First-principles data

bare (110)-oriented molybdenum surface, surface Mo atom (bonded to 10 Mo, and to Cl of the adsorbate; 0.1 Å above the adsorbate-free surface's top heavy atom; one of 2 alike) beside intact adsorbed SiMeCl3, coverage 0.89 per nm² by r2SCAN+rVV10 (remark: at best metastable, as a reacted form is lower) → minimum bond distance r_min(Mo–Mo) 2.70 angstrom, largest bonded Mo–Mo distance 3.16 angstrom, substrate–adsorbate bond distance d(Mo–Cl) 2.72 angstrom
O vacancy with added H near the interface of SiO2 on the polar faces of 4H-SiC (model 3), 0.8 Å into the amorphous SiO2 from interface 1, the Si face, (0001), of 4H-SiC against SiO2 by r²SCAN (remark: one site in one model; not checked against measurements) → binding energy of H relative to a free H atom (positive if bound), charge state +1 before and after binding 4.29 eV, H binding energy E_b (vs. free atom, positive = bound, E_F at the 4H-SiC VBM) 2.89 eV, E_bind(H) (isolated-atom reference, exothermic positive, E_F at midgap of 4H-SiC) 1.59 eV
amorphous Ga-Zn mixed oxide with a molar Ga-to-Zn ratio of 1:1, O atom (bonded to 2 Ga and 1 Zn; 4.00 Å from the defect) at interstitial H (charge -1; as a hydroxyl; nearest metals Zn at 2.4 Å, Ga at 2.4 Å, Zn at 2.4 Å, Zn at 2.6 Å and Ga at 3.2 Å) by LAK on r2SCAN geometries (remark: such values missed their lab check; a learned potential made the glass; metals trap two of the electrons; includes a lasting rearrangement of the glass) → ¹⁷O NMR quadrupolar coupling parameter C_Q 5.34 MHz
polar orthorhombic (space group No. 29) HfO2 with Sr on 3.12% of cation sites, compensating V_O on 1.56% and uncompensated V_O on 3.12% of O sites, stress-free, one quasi-random Hf31SrO61 cell, lowest unconstrained path found for polarization reversal in 32 formula units by HSE06 on r2SCAN+rVV10 geometries (remark: the saddle is unconfirmed) → theoretical band-gap energy (at the transition state) 2.25 eV
bulk InP (F-43m) in which 3.12% of the phosphorus sites are occupied by chlorine (impurity density 6.1×10²⁰ cm⁻³), periodic array of neutral dopants, at the undoped r2SCAN+rVV10 lattice, site symmetry m, no spin-orbit coupling by r²SCAN (remark: not checked against measurements; the host is distorted throughout the cell) → doping-induced shift of the lowest level of the split conduction band edge -1.372 eV, spectral weight of the lowest CBM-derived level 8 %, ΔE_C on doping, 2nd-lowest sublevel of the split edge -0.966 eV, CB-edge spectral weight in the 2nd-lowest split level 8 %, 3rd-lowest CBM sublevel shift (doped minus undoped) 0.106 eV, spectral weight of the third-lowest CBM-derived level 75 %
gaseous SiCpCl3, name: trichloro(cyclopentadienyl)silane by G0W0@ωB97X-D3(BJ)//ωB97X-D3(BJ) → binding energy of occupied level 13 counted down from the HOMO, degenerate levels counted once 17.7 eV, binding energy of occupied level 14 counted down from the HOMO, degenerate levels counted once 18.2 eV, binding energy of occupied level 15 counted down from the HOMO, degenerate levels counted once 18.7 eV
α-aluminum(III) oxide [R-3c, No. 167], platinum in an interstitial position, net spin 1 μB at charge +1 and 0 μB at charge 0 by HISS (remark: other motions may carry the capture; one vibration describes it poorly; such barriers missed their lab check, and real ones can be far lower) → nonradiative electron capture barrier in the Marcus approximation, charge state +1 before capture 0.80 eV
cleavage of the Si–N bond in the silicon nitride model cluster Si(NH2)F2-N(SiH3)2 by aqueous OH⁻ in the presence of N(CH3)4⁺, 3 further explicit waters, etchant at 1 mol/L, its parts already together, associative path by ωB97M-V/C-PCM//B3LYP-D4 (remark: this method missed its lab check) → Gibbs free energy of the fourth transition state (Si-N bond cleavage) relative to the separated reactants at 25 °C -1.9 kJ mol⁻¹, free energy of the product complex with respect to the isolated reactants at 25 °C -77.3 kJ mol⁻¹
third intermediate in the aqueous cleavage of the Si-C bond of SiF3-C(SiH3)3 (a cluster model of SiC or SiCO) by F⁻, 3 further explicit waters, etchant at 1 mol/L, associative path; at this point: with the bond broken and a new group on the center by B3LYP-D4/C-PCM → internuclear distance of the scissile Si–C bond to the leaving group 5.638 angstrom, interatomic distance between Si and O in the new bond 1.833 angstrom, angle between the newly bound group and the leaving group at the reaction center 38 °
sinoite (disilicon dinitride oxide), nickel on the silicon site, charge -2, spin 1, about C1 symmetry, nucleus: Si with 1 O at 1.64 Å and 3 N at 1.65 to 1.76 Å, 3.16 Å from the atom with the most spin by HSE (remark: the isotropic part lacks core polarization) → weakest principal silicon-29 hyperfine coupling 1.75 MHz, ²⁹Si principal hyperfine coupling constant (intermediate in magnitude) 1.86 MHz, ²⁹Si A-tensor eigenvalue of greatest magnitude 2.85 MHz
GeH4 adsorbed on bare Ti(0001), coverage 0.84 per nm², reacted: split into GeH (on Ti) and 3 × H (on Ti), 3 Ge-H bonds opened by r2SCAN+rVV10 (remark: the slab's magnetism is unchecked; the slab's magnetism is probably much exaggerated) → nonlocal correlation contribution to the adsorption energy (dispersion) -0.26 eV
amorphous In-Zn mixed oxide with a molar In-to-Zn ratio of 1:2, O atom (bonded to 1 In and 3 Zn; 3.43 Å from the defect) at interstitial H (charge -1; as a hydroxyl; nearest metals Zn at 2.4 Å, Zn at 2.4 Å, In at 2.6 Å, In at 2.7 Å and Zn at 2.7 Å) by HSE06 on r2SCAN geometries (remark: such values missed their lab check; a learned potential made the glass; it may ionize in a larger cell; metals trap two of the electrons, and in HSE06 such forms are almost never as stable as charge +1; includes a lasting rearrangement of the glass) → ¹⁷O NMR quadrupolar coupling parameter C_Q 2.12 MHz
amorphous WO3, one Ar atom, at one cell's bottleneck, centred 2.71 Å from the nearest atom of the undisturbed glass, closest contact Ar to O 2.97 Å by r2SCAN+rVV10 (remark: not checked against measurements; a learned potential made the glass; its cells are open ones, with large voids; a lower path may be missing; the top is approximate, as no saddle converged) → bottleneck energy of the easiest permeation path through the glass, relative to the permeant in vacuum -0.12 eV, E_a for diffusion (highest transition state on the easiest route through the glass vs. the most stable site) 0.16 eV, zero-point contribution to the permeation barrier 0.01 eV
amorphous Ga-Zn oxide (Ga:Zn = 5:1), Ga atom (neighbours O at 1.80, 1.86 and 1.94 Å; H at 1.55 Å; nearest metal Ga at 2.84 Å; 1.55 Å from the defect) at interstitial H (charge -1; as H on metal; nearest metals Ga at 1.5 Å, Zn at 2.1 Å, Ga at 2.5 Å, Ga at 2.8 Å and Ga at 2.9 Å) by r²SCAN (remark: such values missed their lab check; a learned potential made the glass; usually not the lowest form at this charge) → ⁷¹Ga quadrupolar coupling constant C_Q 26.3 MHz, electric-field-gradient (EFG) asymmetry η 0.37
the gas-phase protolysis Al(CH3CH(CH3)O)(CH3)2 + PH3 → Al(CH3CH(CH3)O)(CH3)(PH2) + CH4 by r2SCAN-D4//ωB97X-D3(BJ) → ΔH_r(T = 298 K) -52.0 kJ mol⁻¹
amorphous In-Ga mixed oxide with a molar In-to-Ga ratio of 3:1, O atom (bonded to 4 In; 3.17 Å from the defect) at interstitial H (charge -1; as a hydroxyl; nearest metals In at 2.3 Å, In at 2.4 Å, In at 2.7 Å, In at 2.9 Å and In at 2.9 Å) by LAK on r2SCAN geometries (remark: such values missed their lab check; a learned potential made the glass; metals trap two of the electrons, and in HSE06 such forms are almost never as stable as charge +1) → ¹⁷O NMR quadrupolar coupling parameter C_Q 1.71 MHz